According to r2SCAN+U+rVV10, Fe$_4$Sb$_2$O(CO$_2$)$_2$F$_{20}$ (space group P1, no. 1) has a bulk modulus B$_0$ of 15 GPa.
At the r2SCAN meta-GGA level, Nb$_5$As$_4$ (space group I4/m, no. 87) shows a bulk modulus B$_0$ of 116 GPa.
According to r2SCAN+U, Mg$_2$VO$_3$ (space group C2/m, no. 12) has a bulk modulus B$_0$ of 173 GPa.
At the r2SCAN meta-GGA level, MgFeH$_3$ (space group Pm$\bar{3}$m, no. 221) shows a bulk modulus B$_0$ of 125 GPa.
According to r2SCAN meta-GGA, GaAl$_2$P$_3$ (space group Cc, no. 9) has a bulk modulus B$_0$ of 89 GPa.
At the r2SCAN+rVV10 level, Tl$_6$Ti$_2$O$_6$S (space group P2$_1$/m, no. 11) shows a bulk modulus B$_0$ of 22 GPa.
According to r2SCAN meta-GGA, CdZn$_2$TeIBr$_3$ (space group P3m1, no. 156) has a bulk modulus B$_0$ of 17 GPa.
According to r2SCAN meta-GGA, GaVO$_4$ (space group Cmcm, no. 63) has a bulk modulus B$_0$ of 112 GPa.